{"formula": "NbRuCoAl", "sg": "P4mm", "case": "+1% uniaxial strain along [001]", "xc": "DFT-PBEsol", "lowest optical phonon frequency at Γ (imaginary shown as negative) [cm⁻¹]": 161.6}